Computed values

## hydroxylated monoclinic-phase HfO2(-111) at 2.3 terminal plus 2.3 bridging OH per nm², reaction O-H* + BCl3 → O-BCl2* + HCl (first ligand exchange), A_cell = 1.31 nm²
rev-vdW-DF2//r2SCAN+rVV10 results
remark: r2SCAN+rVV10 missed its lab check on barriers; a higher saddle may lie on the way; other bonds change too; the saddle may be that of another motion
activation barrier (from the adsorbed state): 0.77 eV

## interstitial carbon near the interface between amorphous Al2O3 and the underlying amorphous InGaZn4O7, 5.7 Å into the amorphous InGaZn4O7 from interface 2, bonded to 3 O at charge +4, bonded to 1 In + 2 O at charge +2
DFT (r2SCAN) results
remark: one site in one model; includes a wider rearrangement of the stack; not converged with the cell's size; an unsure charge correction; its depth differs with its charge; the same calculation in HSE06 missed its lab check
effective correlation energy U (charge +3): -3.13 eV

## amorphous multicomponent oxide with In, Ga and Zn cations in a mole ratio of 1:4:1, Zn atom (bonded to 4 O; 2.40 Å from the defect) at interstitial H (charge +1; as a hydroxyl; nearest metals Ga at 2.3 Å, Zn at 2.4 Å, Zn at 2.4 Å, Ga at 2.7 Å and Ga at 3.0 Å)
LAK on r2SCAN geometries results
remark: such values missed their lab check; a learned potential made the glass; the sign means little, as η is near 1
quadrupole coupling C_Q of ⁶⁷Zn: -28.5 MHz

## orthorhombic (Pca2_1) Hf0.5Zr0.5O2(001) ferroelectric capacitor with Ti-terminated TiN(111) electrodes at zero bias, 8 cation planes thick, ordered alloy, rock-salt TiN strained to fit the film, abrupt single-domain model, polarization counted from cubic fluorite, with 1/2 H added for each outermost cation at its top interface
r2SCAN+rVV10 results
remark: not checked against measurements
difference between the polarities in the two interfaces' mean electron barrier (polarized up minus down): 0.54 eV
energy difference between the polarities (polarized up minus down): -0.02 J/m²
voltage on the top electrode that makes both polarities equally stable (to first order): 0.02 V

## bare Cu(111), N atom (bonded to 2 H and Si, and to Cu of the surface) of intact adsorbed SiMe3(NH2), coverage 1.14 per nm²
RPBE ΔSCF on r2SCAN+rVV10 geometries results
remark: its lab check passed, but had no case like this
core-level N 1s binding energy (from the Fermi level, calibrated to one measured line): 398.91 eV

## gaseous MnCp(CO)2(N2), name: dicarbonyl(cyclopentadienyl)(dinitrogen)manganese
binary-encounter-Bethe (BEB) theory on G0W0 levels//ωB97X-D3(BJ) results
remark: not checked against measurements
total electron-impact ionization cross section at 8 eV: 0.0924 Å²
total electron-impact ionization cross section at 10 eV: 0.729 Å²
total electron-impact ionization cross section at 12 eV: 1.69 Å²
total electron-impact ionization cross section at 15 eV: 3.36 Å²
total electron-impact ionization cross section at 20 eV: 7.96 Å²
total electron-impact ionization cross section at 30 eV: 15.5 Å²

## exit-channel complex of the gas-phase Al(CH3)3 + NH2 → Al(CH2)(CH3)2 + NH3 abstraction, doublet state
ωB97X-D3(BJ) results
entropy at 298 K and 1 bar relative to the separated reactants: -133.8 J/(mol K)
Al-N distance (additional bond between the two reactants): 2.09 Å
Al-N Mayer bond order (additional bond between the two reactants): 0.47
total Hirshfeld charge on the first reactant's atoms: -0.15 e
net spin population on the first reactant's atoms: 0.98

## freestanding ZrO2 membrane with (001) faces and 6 cation layers, derived from the polar oIII polymorph (Pca2_1), polarization along c, 1×2 cell, OH⁻-capped positive face and H⁺-capped negative face with 2 of each per cell, 1 Ta replacing Zr and 1 N replacing O per 53 Å² cell, dopants at the film center
one-shot HSE06 on r2SCAN+rVV10 orbitals and geometries results
remark: not checked against measurements; sensitive to the arrangement of H; the k-mesh can miss a band edge
ionisation energy (polarization's positive face): 6.96 eV
ionisation energy (polarization's negative face): 6.13 eV
electron affinity (polarization's positive face): 2.21 eV
electron affinity (polarization's negative face): 1.38 eV
calculated band gap (counting any surface states): 4.8 eV

## 4H-SiC(000-1), with one H on each top C atom, etch step (*Si)3CH + HF(g) → (*Si)3CF + H2(g) (HF replacing H), 0.98 nm² cell
transition-state theory on HSE06-D3(BJ)//r2SCAN+rVV10 results
remark: r2SCAN+rVV10 missed its lab check on barriers; on the hexagonally stacked one of this polytype's two terraces
log10 of the rate of crossing the barrier in s⁻¹ (from the gas at 1 Torr, per free site, 25 °C): -62.4
log10 of the rate of crossing the barrier in s⁻¹ (from the gas at 1 Torr, per free site, 250 °C): -33.9
log10 of the rate of crossing the barrier in s⁻¹ (from the gas at 1 Torr, per free site, 600 °C): -18.5
log10 of the rate constant of crossing the barrier in s⁻¹ (from the adsorbed state, 25 °C): -56.6
log10 of the rate constant of crossing the barrier in s⁻¹ (from the adsorbed state, 250 °C): -27.0

## CaAg2 (Imma), monocrystalline with (110) top facet, current flow in the plane of that facet and normal to [1-11], zero surface specularity
r2SCAN + a Boltzmann size-effect model results
remark: not checked against measurements; its bulk resistivity comes from a calculation that missed its lab check
thin-film resistivity at 295 K (5 nm thick): 26.3 μΩ cm
thin-film resistivity at 295 K (10 nm thick): 17.8 μΩ cm
thin-film resistivity at 295 K (20 nm thick): 13.1 μΩ cm

## hydroxylated alpha-Al2O3 (0001) carrying 15.3 × 10¹⁴ bridging OH/cm², band of the symmetric C-H stretch of CH3 bonded to C (one mode per cell) at the reacting site after the step O-SiMe3* + ZnEt2 → O-ZnEt* + SiMe3Et (earlier: SiMe3(NMe2) binds at O-H and loses NMe2 as HNMe2), 1.4 nm² per periodic cell
DFT (PBEsol) results
remark: such values missed their lab check in r2SCAN+rVV10; another conformer than in r2SCAN+rVV10; the product may have lower forms
harmonic wavenumber: 2918 cm-1

## gas-phase proton-transfer reaction MoI4 + HCOOH → Mo(HCOO)I3 + HI
transition-state theory with Eckart tunneling on r2SCAN-D4//ωB97X-D3(BJ) results
remark: the same calculation in ωB97M-V missed its lab check on rates
log10 of the rate constant in cm³ molecule⁻¹ s⁻¹ (100 °C, high-pressure limit): -19.6
log10 of the rate constant in cm³ molecule⁻¹ s⁻¹ (200 °C, high-pressure limit): -18.4
log10 of the rate constant in cm³ molecule⁻¹ s⁻¹ (300 °C, high-pressure limit): -17.5
log10 of the rate constant in cm³ molecule⁻¹ s⁻¹ (400 °C, high-pressure limit): -16.9

## the reaction HCOOH* → COOH* + H* on Ru(0001) precovered with 1.3 (Cp) per nm², 1.59 nm² cell
harmonic transition-state theory on optB88-vdW//rev-vdW-DF2 results
remark: the same calculation in rev-vdW-DF2 missed its lab check on clean surfaces' barriers
log10 of the forward rate constant in s⁻¹ (200 °C): 9.5
log10 of the forward rate constant in s⁻¹ (300 °C): 10.0
log10 of the forward rate constant in s⁻¹ (400 °C): 10.4
log10 of the backward rate constant in s⁻¹ (300 °C, per site at unit coverages): 3.3

## cleavage of AlH3Br* into AlH2Br* + H* on a D0₂₃ ZrAl3(110) slab terminated by Al
harmonic transition-state theory on optB88-vdW//rev-vdW-DF2 results
remark: the same calculation in rev-vdW-DF2 missed its lab check on barriers
log10 of the forward rate constant in s⁻¹ (200 °C): 12.6
log10 of the forward rate constant in s⁻¹ (300 °C): 12.7
log10 of the forward rate constant in s⁻¹ (400 °C): 12.8
log10 of the backward rate constant in s⁻¹ (300 °C, per site at unit coverages): 10.1

## amorphous In-Ga-Zn oxide (In:Ga:Zn = 1:1:4), O atom (neighbours Ga at 1.85 Å (which has 4 O), Zn at 1.93 Å (5 O), Zn at 1.93 Å (4 O)), defect-free, quenched sample 5, 1 eV broadening, energy scale calibrated to ZnO's measured peak
LAK with a full core hole on r2SCAN geometries results
remark: such values missed their lab check; a learned potential made the glass
onset of the O K-edge absorption (where the cross-section reaches 0.25 Mb): 532.32 eV
centroid of the O K-edge absorption (over 528 to 548 eV): 538.39 eV
peak energy of the O K-edge absorption (1st of 3 peaks): 534.5 eV
peak energy of the O K-edge absorption (2nd of 3 peaks): 540.1 eV
peak energy of the O K-edge absorption (3rd of 3 peaks): 545.5 eV

## underdense amorphous InGaZnO4 of density 5.53 g/cm³, O atom (neighbours Ga at 1.83 Å (which has 4 O), In at 2.16 Å (5 O), In at 2.33 Å (6 O), In at 2.44 Å (5 O); 3.4 Å from the defect) at an O vacancy with one H 2.1 Å away (charge 0; as H on metal; the missing O was bonded to 2 In and 1 Zn; the metals nearest to the vacant site are In at 2.1 Å, In at 2.1 Å, Zn at 2.4 Å, Zn at 3.6 Å and Zn at 3.6 Å)
HSE06 on r2SCAN geometries results
remark: not checked against measurements; a learned potential made the glass; the structure isn't a minimum in HSE06; it may ionize in a larger cell; this form is never the stable one in HSE06
isotropic ¹⁷O hyperfine coupling: -47.4 MHz
principal ¹⁷O hyperfine value (smallest in size): -41.8 MHz
principal ¹⁷O hyperfine value (middle in size): -42.0 MHz
principal ¹⁷O hyperfine value (largest in size): -58.4 MHz

## F occupying the oxygen site in amorphous 1:1:2 In-Ga-Zn oxide, averaged over sites
HSE06 (relaxed in HSE06) results
remark: a learned potential made the glass; not checked against measurements
Fermi level, counted upwards from the conduction band minimum, at which the ion takes two electrons and parts into a neutral O vacancy and a distant ion (charge +1): 0.27 eV

## Mn_6 supported on non-terminated Si(100) with a p(2×2) buckled-dimer structure, most stable configuration found, no reaction with the surface
r2SCAN+rVV10 results
remark: this method missed its lab check; an atom lies within the surface; may include a change of the surface itself; the intact adatom is only metastable; the flat form isn't level
energy to detach one atom as an isolated adatom: 0.40 eV

## monoclinic ZrO2, cobalt interstitial migration, path: the lowest for long-range travel within one plane, charge +3
DFT (PBEsol) results
remark: a change of spin could lower the barrier; not checked against measurements
migration barrier: 3.07 eV

## α-cristobalite SiO2(101) with 4.9 single silanols per nm², reaction O-H* + Ge2H6 → O-GeH3* + GeH4 (first ligand exchange; GeH3 = germyl), 1.63 nm² cell
HSE06-D3(BJ)//r2SCAN+rVV10 results
remark: r2SCAN+rVV10 missed its lab check on barriers
activation barrier (from the adsorbed state): 1.95 eV
transition-state energy (relative to the separated reactants): 1.50 eV
reverse barrier (from the adsorbed products): 1.79 eV
overall barrier (largest rise from any state to a later one, desorption included): 1.95 eV

## Al3Ti (I4/mmm), random distribution of Ti on the Al sublattice, D0_22, concentration 3.1/100 of all sites, i.e. 4% of the Al sublattice, initialized ferromagnetically, frozen ions, orientationally averaged, spin-up and spin-down conductivities added
r2SCAN + Kubo-Greenwood on PBEsol geometries results
remark: spin mixing could raise it; this functional tends to overestimate metals' moments; relaxed without spin
residual resistivity: 70.8 μΩ cm
residual resistivity per defect concentration: 23 μΩ cm per % of sites

## tetragonal SrTiO3, chromium on the titanium site (Cr_Ti), M_tot = 2 μ_B at q = 0, M_tot = 3 μ_B at q = -1
DFT (r2SCAN) results
remark: depends on the cell's size; may include a distortion of the host itself; such energies were too low in their lab check
vertical emission energy if radiative (electron capture at charge 0): 0.40 eV
vertical photoionization energy (electron release from charge -1): 2.17 eV
vertical emission energy if radiative (hole capture at charge -1): 0.14 eV
vertical photoionization energy (hole release from charge 0): 1.90 eV

## near-interface oxygen vacancy in the a-Al2O3/ZnO(11-20) stack, ZnO side of interface 2, depth 3.9 Å, 4 Zn first neighbours
DFT (r2SCAN) results
remark: one site in one model; the same calculation in HSE06 missed its lab check
transition level above valence band of ZnO (+2/0): 0.69 eV

## amorphous In-Ga-Zn oxide (In:Ga:Zn = 2:1:2), In atom (bonded to 6 O at 2.07 to 2.45 Å), defect-free, quenched sample 7
LAK on r2SCAN geometries results
remark: such values missed their lab check, which had only other elements; a learned potential made the glass
quadrupole coupling C_Q of ¹¹⁵In: -332 MHz